Simulation summary

compound & space group & case & method & remark & magnetic moment (q = -3) [μ_B] \\
\hline
HfZrO4 & Pc & La on Hf's site next to Si on Hf's site, an ordered alloy & HSE06 & some electrons of La_Hf–Si_Hf(-3) may be the host's own & 0 \\